With r2SCAN+U, we obtain for vanadous chloride (VCl2) in C2/c, monoclinic a largest atomic moment of 2.45 μB, a magnetisation of 0.00 T and a lead of parallel spins over the best other order of -87.6 meV per magnetic atom.
With DFT-r2SCAN, we obtain for the copper scandium telluride CuScTe2 in P3m1, trigonal a density of 5.82 g/cm³, an energy above competing phases of 27 meV/atom and a cohesive energy of 4.01 eV/atom.
With DFT-r2SCAN, we obtain for NaLi2ScBi2 intermetallic in P-3m1, trigonal a volume of 22.7 Å³/atom.
With DFT-HSE06, we obtain for NaAgO2 in C2/m a calculated band gap of 2.24 eV.
With DFT-r2SCAN, we obtain for YPd2Ga2 intermetallic in I4/mmm, tetragonal a bulk modulus of 109 GPa.
Calculations on SmSbTe in I4/mmm, tetragonal with PBEsol, harmonic yield a lowest optical phonon at Γ (negative if imaginary) by PBEsol of 43 cm⁻¹, a highest phonon at Γ without the LO shift by PBEsol of 139 cm⁻¹, a lowest phonon among the waves that double the cell (negative if imaginary) by PBEsol of 30 cm⁻¹, a most imaginary phonon (negative, or 0 if there is none) by PBEsol of 0 cm⁻¹, a top of the phonon spectrum by PBEsol of 149 cm⁻¹ and a mean phonon frequency by PBEsol of 104 cm⁻¹.
Calculations on the iron oxide Fe5O6 in C2/m, monoclinic with r2SCAN+U yield a density of 5.29 g/cm³.
Calculations on Pb(PF6)F in P-1, triclinic with DFT-HSE06 yield a calculated band gap of 7.21 eV.